vdW-DF-cx predicts that TiMoN2 (P63/mmc) (+1.5% shear strain between [1-100] and [0001]) has a density of states within about 0.2 eV of the Fermi level of 0.433 states/eV per atom.